DFT results

According to r²SCAN+rVV10, Hg2CdTeSe2 in No. 36 has a volume per atom of 30.7 Å3/atom.

At the DFT-r2SCAN level, Ti3CN in No. 151 shows a volume per atom of 11.7 Å3/atom.